Simulation summary

B2GP-PLYP-D3(BJ)//ωB97X-D3(BJ) predicts that the gas-phase ion-pair formation e⁻ + InMe(NEt2) → In(NEt2)⁺ + CH3⁻ + e⁻ (remark: not checked against measurements) has a thermochemical onset at 0 K of 7.45 eV.
r2SCAN meta-GGA gives the 11 O atoms (those within 4 Å of the defect) at an O vacancy (charge 0; the missing O was bonded to 1 In, 1 Ga and 1 Zn; nearest metals Zn at 2.2 Å, In at 2.2 Å, Ga at 2.6 Å, Zn at 3.2 Å and Zn at 3.3 Å) in low-density amorphous structure of InGaZnO4 at 5.53 grams per cubic centimetre (remark: not checked against measurements; a learned potential made the glass; it may ionize in a larger cell) a mean O 1s binding energy shift in the initial-state approximation, relative to the same atoms without the defect of 0.06 eV.
r2SCAN+rVV10 predicts that I41/amd TiO2 (anatase) as a freestanding (001) slab 5 cation layers thick (uncovered surfaces) (remark: this method missed its lab check) has a deviation of the cation interplanar spacing d_1,2 from its bulk value (planes indexed from the surface, averaged over the two film surfaces) of -2.8 % and a deviation of the cation interplanar spacing d_2,3 from its bulk value (planes indexed from the surface, averaged over the two film surfaces) of 0.5 %.
r2SCAN-D4//PBE0-D3(BJ) predicts that the gas-phase reaction AlCl2(NEt2) → AlCl(NEt2) + Cl (remark: not checked against measurements) has a bond dissociation enthalpy at 298 K of 484.8 kJ mol⁻¹.